| formula | space group | method | calculated band gap [eV] |
|---|---|---|---|
| Pb2Ru3La | P6/mmm, #191 | PBEsol | 0.0 |